Computed values

According to optB88-vdW, substitutional antimony on the silicon site (site 2 of 2) in monoclinic SnSi₃O₈ (#10) (1 out of 12) (remark: doubtful: it includes the strain energy of another functional's geometry) has a substitution energy E_sub of 5.86 eV.
At the PET-MAD-S 1.6 (machine-learned potential) level, Si substituting for In in YSc2InN4 (I-4m2) (1 in 4) shows a substitution energy E_sub of -0.41 eV.
At the DFT (PBE) level, substitutional iodine on the selenium site in tetragonal Cd₂SeTe (#115) (1 out of 8) shows a substitution energy E_sub of 0.63 eV.
At the DFT (PBE) level, substitutional tin on the cadmium site in trigonal CdZn₂O₃ (#156) (1 out of 4) shows a substitution energy E_sub of -0.48 eV.
At the PBE+D3 level, substitutional antimony on the selenium site in trigonal CdHg₂SeTe₂ (#156) (1 out of 4) (remark: doubtful: it includes the strain energy of another functional's geometry) shows a substitution energy E_sub of 1.16 eV.
At the r²SCAN+rVV10 level, Bi substituting for Se (next to 3 Ta) in TaWSe2Te2 (P3m1) (under +2% of biaxial strain in the (0001) plane, 1 in 8) (remark: doubtful: it includes the strain energy of another functional's geometry) shows a substitution energy E_sub of 2.47 eV.
At the PET-MAD-S 1.6 (machine-learned potential) level, substitutional antimony on the rhenium site in tetragonal CsGaRe₂O₆ (#123) (1 out of 6) shows a substitution energy E_sub of 1.34 eV.
At the DFT (PBEsol) level, substitutional niobium on the tin site in orthorhombic SnWO₅ (#26) (1 out of 4) shows a substitution energy E_sub of -4.66 eV.
At the DFT (PBE) level, substitutional antimony on the germanium site (site 1 of 5) in trigonal Si₆CGe₅ (#156) (1 out of 15) shows a substitution energy E_sub of 0.98 eV.
At the PET-MAD-S 1.6 (machine-learned potential) level, substitutional tin on the niobium site in rhombohedral Zr₃NbC₄ (#166) (1 out of 4) shows a substitution energy E_sub of 4.37 eV.
According to PBE+D3(BJ), substitutional arsenic on the sulfur site (site 1 of 4) in trigonal WSSe (#156) (1 out of 16) has a substitution energy E_sub of 1.96 eV.
According to DFT (PBEsol), substitutional selenium on the arsenic site in trigonal Ga₃NPAs (#156) (1 out of 4) has a substitution energy E_sub of -0.44 eV.